AcHgO$_6$I (P312), biaxially strained by -1.5% in the (0001) plane
functional: r²SCAN+D3(BJ)
remark: without LO-TO splitting
highest optical phonon frequency at Γ: 723 cm-1

AlBN$_2$ (R3m), pressure: 6 GPa
functional: M06-SX
calculated minimum direct energy gap: 5.537 eV

Nb$_2$H (C222)
functional: LDA
volume: 12 Å^3/atom

ordered Cs$_{0.5}$Rb$_{0.5}$In$_{0.5}$Ga$_{0.5}$O$_2$ (I-4)
functional: PET-MAD-S 1.6 (machine-learned potential)
volume: 19 Å^3/atom

La$_3$BiSe$_3$ (C2/m)
functional: r²SCAN+D3(BJ)-ATM
volume: 36 Å^3/atom

Mg$_2$RhAl$_3$ (R-3m)
functional: rev-vdW-DF2
formation energy per atom: -0.4 eV atom⁻¹

TaPdGe (P-6m2)
functional: PBEsol
C33: 314.8 GPa
C44: 77.76 GPa
orientationally averaged unscreened plasma frequency: 4.175 eV
in-plane Drude plasma frequency: 4.084 eV
ω$_p$ ∥ c: 4.352 eV
ρ$_{0λ}$ averaged over transport directions: 11.66 10⁻¹⁶ Ω m²

Na$_2$CaCl$_4$ (Cmmm)
functional: r2SCAN
electron effective mass m*: 0.44 m0

TiAs2O6ClF (P3)
functional: rVV10
remark: doubtful: it relaxed to a cell whose proportions differ from the given one's by over 8%
formation energy per atom: -1.8 eV atom⁻¹

ordered Ga$_{0.6}$Al$_{0.4}$P$_{0.2}$Sb$_{0.8}$ (R3m)
functional: r2SCAN
volume: 27 Å^3/atom

ScZr$_2$Al (I4/mmm)
functional: PET-MAD-S 1.6 (machine-learned potential)
volume: 21 Å^3/atom

LaYBiSe (Cm)
functional: HSE06
volume: 30 Å^3/atom

AuAg$_4$In (P3m1)
functional: OFR2
calculated E$_{gap}$: 0.0 eV

MoPt2-type VPt$_2$
functional: WC
density of states within about 0.2 eV of the Fermi energy: 0.694 states/eV per atom
mean carrier speed at the Fermi energy: 4.596 10⁵ m/s

HgSb$_2$S$_2$Cl$_2$ (C2/m), keeping the HgSb$_2$Se$_2$Cl$_2$ lattice
functional: PBEsol
remark: doubtful
mean clamped-ion dielectric constant: 8.636
directionally averaged long-wavelength refractive index: 2.939

Nb$_2$WB$_6$ (R-3m)
functional: r2SCAN
density of states within about 0.4 eV of the Fermi energy: 0.373 states/eV per atom
highest Γ-point phonon frequency of the simulation cell: 840.2 cm-1